Computed values

[r²SCAN] Si vacancy decorated with 4 H atoms near the interface of Si4O5N2 on Si(001), d_int = 1.0 Å (in Si, from interface #1) (remark: one site in one model; not checked against measurements): binding energy against dissociation into 4 free H atoms (positive = bound), with charge 0 conserved = 11.79 eV, binding energy relative to 4 free H atoms (positive if bound), Fermi level at the VBM of Si = 11.62 eV, binding energy relative to 4 free H atoms (positive if bound), Fermi level at mid-gap of Si = 11.79 eV, E_bind (positive = bound) referenced to 4 H atoms in vacuum, E_F = E_C of Si = 11.79 eV